Calculated properties

With r²SCAN+rVV10, we obtain for the Rh(001)/tetragonal zirconia-structured ZrO2(101) interface (remark: this method failed a lab check: a work of adhesion's change between two substrates) a work of separation W_sep of 1.65 J m-2, a work of adhesion (lesser of the work of separation and twice the metal surface energy) of 1.65 J m-2 and a contact angle θ of 118 °.
With r²SCAN, we obtain for the Pd2Ga/AlGaN2(0001) metal-semiconductor junction an interface energy E_int of 1.62 J m-2.